DFT results

With r2SCAN, we obtain for Cu₇Ag [P6̄m2] an E_form of 0.07 eV per atom.
Calculations on Zr₄InBi [Cmmm] with PBEsol yield an E_form of -0.31 eV per atom.
Calculations on MnRhNiZn [Pmmm] with PBEsol yield an E_form of -0.19 eV per atom.
With RPA@r²SCAN, we obtain for TaRu [Imma] an E_form of -0.26 eV per atom.
Calculations on Ba₂CaSeO₆ [Fm3̄m] with r2SCAN yield an E_form of -2.43 eV per atom.
With HSE06, we obtain for Cs₂Na₂NiPdSe₄ [Pmm2] an E_form of -0.89 eV per atom.
With LDA, we obtain for La₂NiZnO₆ [R3̄] (remark: doubtful: it includes the strain energy of another functional's geometry) an E_form of -2.56 eV per atom.
Calculations on AuNiIn₂ [P3m1] with LDA (remark: doubtful: it includes the strain energy of another functional's geometry) yield an E_form of 0.09 eV per atom.
Calculations on LiFeS₂ [I4₁/amd] with PBEsol yield an E_form of -0.66 eV per atom.
Calculations on Cd5OS4 [I-4m2] with LDA yield an E_form of -0.80 eV per atom.
With LAK, we obtain for HfSn3O8 [C222] (remark: doubtful: it includes the strain energy of another functional's geometry) an E_form of -2.45 eV per atom.
With r²SCAN+D3(BJ), we obtain for Ti4S5Se2Te [P3m1] an E_form of -1.25 eV per atom.
With rev-vdW-DF2, we obtain for BaGe2P2 [R-3m] an E_form of -0.44 eV per atom.
With HSE06, we obtain for ZnZr₄In₅ [P4/mmm] an E_form of -0.28 eV per atom.
Calculations on Sc₆C₂N [C2/m] with vdW-DF3-opt2 (remark: doubtful: it includes the strain energy of another functional's geometry) yield an E_form of -0.85 eV per atom.
Calculations on Ti₃Co₂RuSi₃ [Amm2] with MS0 (remark: doubtful: it includes the strain energy of another functional's geometry) yield an E_form of -0.72 eV per atom.